First-principles data

4H-SiC in P63mc, Al on Si's site next to Be on Si's site, 4H polytype, charge -1, spin 1, on the hexagonal site of Si and the hexagonal site of Si, about C1 symmetry, nucleus: Be with 3 C at 1.78 to 1.90 Å, part of the defect, 2.19 Å from the atom with the most spin; PBEsol on HSE06 geometries (remark: the ground state is unsure); ⁹Be Fermi contact parameter: 1.31 MHz; ⁹Be anisotropic hyperfine parameter b (A∥ = a + 2b): 0.52 MHz; site spin magnetisation (Voronoi-cell integration): 0.094 electrons
oxidation of the Ga–P bond in the GaP cluster model Ga(OH)2(H2O)-PH2 by H2O2 in aqueous solution, extra explicit H2O: 4, etchant: 1 mol/L, reaction type: multistep oxidation; ωB97M-V/SMD//B3LYP-D4 (remark: this method missed its lab check; probably too high, as this functional overestimates saddles with a long O-O bond; the metal has fewer neighbors than in many solids, so may react far more easily than its film; the metal may hold too few waters; ωB97M-V's barriers on metals are below measured ones); maximum Gibbs energy rise from the reactants or any minimum to a later transition state at 25 °C: 101.2 kJ mol⁻¹; log10 of the Eyring rate constant per bond (s⁻¹) at 25 °C and 1 M etchant: -4.9
Pb2ZrTiO6 in R3m, Pt on Pb's site, on the 3a site with 9 O neighbours at a mean 2.77 Å; hybrid DFT (HSE06); shortest Pt–O bond length, q = +4: 1.91 Å; distance of the Pt atom from the lattice site, charge +4: 1.57 Å; shortest Pt–O bond length, q = +2: 2.01 Å; distance of the Pt atom from the lattice site, charge +2: 1.98 Å; shortest Pt–O bond length, q = 0: 2.02 Å; distance of the Pt atom from the lattice site, charge 0: 1.51 Å
gas-phase proton-transfer reaction MoOCl3 + H2O2 → MoO(OOH)Cl2 + HCl; r2SCAN-D4//ωB97X-D3(BJ) (remark: the same calculation in ωB97M-V missed its lab check on transition metals' reaction enthalpies); ΔrH(298 K): -21.4 kJ mol⁻¹
amorphous Ga-Zn-O with Ga:Zn = 1:1, Ga atom (bonded to 5 O; 3.75 Å from the defect) at an O vacancy with one H 2.5 Å away (charge -1; as H on metal; the missing O was bonded to 1 Ga and 2 Zn; the metals nearest to the vacant site are Ga at 1.6 Å, Zn at 1.7 Å, Zn at 2.2 Å, Ga at 2.9 Å and Ga at 3.3 Å); HSE06 on r2SCAN geometries (remark: such values missed their lab check; a learned potential made the glass; metals trap two of the electrons); ⁷¹Ga NMR quadrupolar coupling parameter C_Q: -20.7 MHz
the Wulff shape of antipolar orthorhombic (Pbca) Hf0.5Zr0.5O2, long axis a, with water at a chemical potential of -1.0 eV from a free molecule's energy at 0 K, built from the faces (001), (010), (011), (100), (201), (210), (211); r2SCAN+rVV10 (remark: not checked against measurements); (211) facet share of the total surface area: 26 %; (100) facet share of the total surface area: 8 %; (001) facet share of the total surface area: 12 %; (010) facet share of the total surface area: 6 %; (011) facet share of the total surface area: 11 %; (201) facet share of the total surface area: 8 %
polar orthorhombic hafnium dioxide in Pca21, #29, N_O-N_O, charge +3, spin 1/2, on the O site with 3 Hf at a mean 2.10 Å and the O site with 4 Hf at a mean 2.18 Å, about C1 symmetry, nucleus: N with 1 N at 1.17 Å and 3 Hf at 2.24 to 2.70 Å, part of the defect and with the most spin; hybrid DFT (HSE06) (remark: the electron may be partly the host's own); ¹⁴N A-tensor eigenvalue of smallest magnitude: -15.0 MHz; intermediate-magnitude principal value of the ¹⁴N hyperfine tensor: -16.7 MHz; A(¹⁴N) principal value (largest in magnitude): 60.6 MHz; core-polarization contribution to the ¹⁴N isotropic hyperfine coupling constant: -25.6 MHz
amorphous Ga-Zn oxide (Ga:Zn = 1:5), O atom (bonded to 1 Ga and 3 Zn; 2.90 Å from the defect) at an O vacancy holding one H (charge +1; as H on metal; the missing O was bonded to 1 Ga and 2 Zn; nearest metals Ga at 1.7 Å, Zn at 1.9 Å, Zn at 2.1 Å, Ga at 3.2 Å and Zn at 3.2 Å); HSE06 on r2SCAN geometries (remark: such values missed their lab check; a learned potential made the glass); oxygen-17 quadrupolar coupling C_Q: -2.09 MHz
the aqueous cleavage of the Ge-O bond of Ge(OH)F2-OSiH3 (a cluster model of SiGe's oxide) by F⁻, 3 further explicit waters, etchant at 1 mol/L, associative path; ωB97M-V/SMD//B3LYP-D4 (remark: this method missed its lab check); Gibbs free energy of the fourth intermediate (adduct) relative to the separated reactants at 25 °C: -24.7 kJ mol⁻¹; free-energy difference at 25 °C (fifth transition state, with Ge–O cleavage, minus separated reactants): -14.9 kJ mol⁻¹; ΔGPC relative to isolated reactants (T = 25 °C): -30.8 kJ mol⁻¹
β-Si3N4 in P63/m, B on Si's site next to Hf on Si's site, charge 0, spin 1/2, about Cs symmetry, nucleus: B with 4 N at 1.56 to 1.69 Å, part of the defect, 1.59 Å from the atom with the most spin; r2SCAN on HSE06 geometries (remark: in a test radical the isotropic part was over 25% off the all-electron value); isotropic ¹¹B hyperfine coupling constant: -19.5 MHz; dipolar hyperfine coupling T of ¹¹B (A∥ = a_iso + 2T): 1.74 MHz
α-gallium(III) nitride, As_N-F_N, charge +1, spin 1/2, about C1 symmetry, nucleus: N with 4 Ga at 1.92 to 1.96 Å, 3.37 Å from the atom with the most spin, mean of 2 alike; PBEsol on HSE06 geometries (remark: this charge is never the stable one); isotropic ¹⁴N hfcc: 17.9 MHz; ¹⁴N dipolar HFCC A_dip (A∥ = A_iso + 2A_dip): 2.88 MHz; site spin magnetisation (Voronoi-cell integration): 0.063 electrons
TaSi2 in P6222, free-standing 1.07 nm diameter [2-1-10] nanowire, 30 atoms per repeat, as Ta10Si20; DFT (r2SCAN) (remark: not checked against measurements; partly reconstructed from the ideal cut; magnetic here, unlike the bulk, perhaps spuriously); excess energy with respect to bulk at 0 K: 0.815 eV/atom; surface excess energy based on nominal area at 0 K: 2.43 J/m^2
reaction HfCp2Cl2(g) + SiH4(g) → HfSi(s) + 2 CpH(g) + 2 HCl(g); r2SCAN+rVV10//rev-vdW-DF2 (remark: this method missed its lab check, putting depositions too far uphill); reaction energy (electronic): 3.77 eV; reaction free energy at 200 °C with each gas at 1 bar: 2.36 eV; reaction free energy at 300 °C with each gas at 1 bar: 2.07 eV; reaction free energy at 400 °C with each gas at 1 bar: 1.78 eV
Zr replacing Cu at the (101)[010] STGB in θ-CuAl2, one solute per 0.92 nm² of boundary area; DFT-PBEsol (remark: not checked against measurements; a lower structure of the clean boundary exists; a lower, rearranged form isn't counted; may depend strongly on the coverage); solute segregation energy to the energetically preferred site from a substitutional site in bulk CuAl2 (negative if bound): -0.99 eV
OH⁻-mediated Si–Ge bond scission in the SiGe model cluster Si(OH)3-Ge(GeH3)3 in water, 3 extra explicit H2O, [etchant] = 1 M, associative pathway; ωB97M-V/SMD//B3LYP-D4 (remark: this method missed its lab check; ωB97M-V's barriers for Ge and SiGe are far above those from measured etch rates); in vacuo electronic energy contribution to the free energy of activation at 25 °C: 48.7 kJ mol⁻¹; implicit solvation contribution to the free energy barrier at 25 °C: 8.5 kJ mol⁻¹; ZPE contribution to ΔG‡ at 25 °C: -5.0 kJ mol⁻¹; thermal enthalpy term ΔH‡_therm of the Gibbs energy of activation at 25 °C: -0.8 kJ mol⁻¹; entropic contribution (−TΔS‡) to the Gibbs free energy of activation at 25 °C: 0.9 kJ mol⁻¹
reaction Ni(iPr-dad)2* → Ni(CH3CH(CH3)NCHCHNC(CH3)CH3)(iPr-dad)* + H* on Al/Ni-terminated NiAl(110) precovered with 21.9 Ni per nm², 1.64 nm² cell, iPr-dad: 1,4-diisopropyl-1,4-diazabutadiene; RPBE//rev-vdW-DF2; saddle-point energy with respect to the gaseous reactant: 1.69 eV
RuSi in Pm-3m, Cu on Si's site; RPBE on r2SCAN geometries (remark: not checked against measurements; may not be converged with the cell's size); defect formation energy of dissolved Cu, chemical potentials fixed by bulk Cu and bulk Si: 0.76 eV
Mg/Nb co-substituted Hf0.5Zr0.5O2 (monoclinic, P21/c) with cation fractions of 6.25% and 12.5%, respectively, zero pressure, one Hf13Zr13Nb4Mg2O64 SQS; r2SCAN+rVV10; Nb effective coordination number: 6.1; mean Nb bond length: 2.028 Å; Hf effective coordination number: 6.7; mean Hf bond length: 2.124 Å; Zr effective coordination number: 6.7; mean Zr bond length: 2.134 Å
gaseous NiF(dmap), name: (1-dimethylamino-2-propoxo)fluoronickel; G0W0@ωB97X-D3(BJ)//ωB97X-D3(BJ) (remark: not checked against measurements); binding energy of occupied level 1, counted from the highest, with levels of like energy grouped: 9.1 eV; binding energy of occupied level 2, counted from the highest, with levels of like energy grouped: 9.6 eV; binding energy of occupied level 3, counted from the highest, with levels of like energy grouped: 9.7 eV; binding energy of occupied level 4, counted from the highest, with levels of like energy grouped: 9.7 eV; binding energy of occupied level 5, counted from the highest, with levels of like energy grouped: 10.4 eV; binding energy of occupied level 6, counted from the highest, with levels of like energy grouped: 10.4 eV
interstitial Pt atom in amorphous hydrogenated silicon nitride, a-SiN:H, containing 20 at.% H, defect charge -1, EF at mid-gap, mean over cells (lowest-energy site in each); r2SCAN+rVV10 on r2SCAN geometries (remark: not checked against measurements; the glass is a bond-switching model; the glass settled further in some cells; charge or spin leaves the guest in some cells); solution energy referenced to bulk Pt: 1.15 eV; solution energy relative to a free Pt atom: -4.96 eV
zinc-blende GaAs in F-43m, B on Ga's site next to Zn on Ga's site, charge -1, atom: Zn with 4 As at 2.44 to 2.47 Å, part of the defect; PBEsol ΔSCF on r2SCAN geometries (remark: such values missed their lab check, which had only other elements; one k-point can split like atoms by about 0.3 eV); Zn 2p XPS chemical shift vs. Zn on the Ga site (q = -1): 0.02 eV
F_S–V_S complex with the vacancy across the layer in free-standing monolayer 2H-WS2; rev-vdW-DF2; stable charge state at midgap Fermi level: 0.00 e
α-quartz silicon dioxide, Hf_Si-S_O, charge-state-specific ground-state geometry; DFT (r2SCAN) (remark: not checked against measurements); lowest principal elastic dipole moment at charge 0 (positive sign: defect expands the lattice): 3.1 eV; P2 (q = 0), elastic dipole tensor eigenvalue with P1 ≤ P2 ≤ P3 (positive for expansion): 9.1 eV; largest eigenvalue of the defect force-dipole tensor at charge 0 (positive when the defect expands the lattice): 16.8 eV
adsorbed Co(CO)3(NO) on Si-terminated CoSi2(111) carrying 5.4 pre-adsorbed Co per nm², supercell area of 1.12 nm²; rev-vdW-DF2 (remark: an adsorbed state may be short-lived; it may split as it lands); total net Bader charge summed over the adsorbate atoms: -0.82 e; work-function difference between the surface with and without the adsorbate: 0.57 eV; maximum harmonic vibrational wavenumber of the adsorbate: 2039 1/cm
Mn solute at the fcc Cu Σ3 (112)[1-10] STGB, substitutional (Cu replaced), solute loading 3.19 atoms per nm²; r2SCAN + Landauer transport (remark: this method missed its lab check on pure metals' clean boundaries; what a magnetic solute adds depends strongly on the functional; may not be converged); additional specific resistance due to the solute: 0.081 fΩ m²; RA: 0.186 fΩ m²; electron reflection coefficient R (mean): 17.4 %; Landauer G/A: 0.9314 ×10¹⁵ S/m²
tetragonal strontium titanium oxide in I4/mcm, #140, Hg_Ti, N↑ − N↓ equivalent to 1 μB at q = +1 and 0 μB at q = 0, higher-lying local minimum at q = +1; DD-r2SCAN (remark: one charge is never the lowest (negative U); depends on the cell's size; may include a distortion of the host itself; such barriers missed their lab check, and real ones can be far lower); classical electron capture barrier at charge +1 from the configuration coordinate diagram: 0.48 eV; Marcus activation energy for electron capture by the defect in charge state +1: 0.49 eV; Marcus barrier height for hole trapping at the defect with charge 0: 0.02 eV
Pt at the Σ17 (530)[001] symmetric tilt boundary in bcc Mo, one solute per 0.87 nm² of boundary area; DFT (r2SCAN) (remark: only its sign was checked against measurements); solute-induced change in the work of separation per solute atom in the Rice-Wang model, lowest-energy site on either fracture surface (negative = embrittling): -0.38 eV; change in ideal work of separation per area, solute in its most stable free-surface site on either side: -0.07 J/m^2
gas-phase abstraction (η6-ethylbenzene)(η4-1,3-butadiene)ruthenium + Br → Ru(cyclo[C(CH2CH2)CHCHCHCHCH])(CH2CHCHCH2) + HBr, PhEt: ethylbenzene; collision-limit rate theory on ωB97M-V//ωB97X-D3(BJ) (remark: not checked against measurements; no saddle was found, and the real rate may be far lower; the pair may be trapped as a complex); log10 of the upper-bound bimolecular rate constant in cm³/(molecule·s) at 100 °C (high-pressure limit): -17.0; log10 of the upper-bound bimolecular rate constant in cm³/(molecule·s) at 200 °C (high-pressure limit): -15.0; log10 of the upper-bound bimolecular rate constant in cm³/(molecule·s) at 300 °C (high-pressure limit): -13.6; log10 of the upper-bound bimolecular rate constant in cm³/(molecule·s) at 400 °C (high-pressure limit): -12.7
an O vacancy near the interface of amorphous Al2O3 on amorphous SiO2, 6.1 Å into the amorphous SiO2 from interface 1, total charge 0, reaction: among the atoms of Si-Si + H2O, a step that breaks O-H and forms Si-H; DFT (r2SCAN) (remark: one path at one site in one model; a more direct path may be much lower; may include a change elsewhere in the stack; the top is that of the reactants' approach, before the bond breaks; the bond breaks after this top; not checked against measurements); TS energy referenced to the separated reactants, neutral site and gas-phase H2O: -0.48 eV
Al/Rh-terminated RhAl(110) with one Al atom 2.2 Å below the surface replaced by Pd; RPBE on rescaled rev-vdW-DF2 geometries (remark: the same calculation in rev-vdW-DF2 missed its lab check on pure metals); substitutional formation energy E_form (Pd supplied by solid palladium, Al removed to solid aluminum): 2.52 eV; segregation energy relative to the equivalent site 4.3 Å below the surface (negative if this site is favored): 0.11 eV
reaction Ni(CH2CHCH2)(Cp)* → Ni(CH2CHCH)(Cp)* + H* on Ni-terminated δ-Ni2Si(100) (axes b < a < c) precovered with 1.9 CH2CHCH2 per nm², supercell area of 1.05 nm²; RPBE//rev-vdW-DF2 (remark: the layer rearranges into a higher form than its reference, and a lower one may exist; it binds differently on the clean surface); transition-state destabilization relative to the clean surface, both energies referenced to the gas (positive = less stable): 1.95 eV
N-doped m-HfO2 (P21/c), 3.12% of anion sites substituted, with 1.56% compensating O vacancies, constrained to polar-phase (111) (ε_biaxial = -2%), own most stable orientation, Hf32O61N2 per cell; HSE06 on r2SCAN+rVV10 geometries (remark: not checked against measurements; the monoclinic phase is strongly distorted); highest occupied state relative to that of the polar Pca2_1 film (anion alignment): 0.19 eV; conduction-band offset relative to the polar Pca21 film (anion-aligned): 0.16 eV